Task: estimate the PBEsol result for La5Ag4Zn (P4/mmm).
Answer: average DOS within approximately ±0.4 eV of the Fermi level 1.037 states/eV per atom

Task: estimate the PET-OMAD-S+D3(BJ) (machine-learned potential) result for germanium ditelluride(110) (I-42d) (12.3 Å film).
Answer: E_surf 0.48 J/m²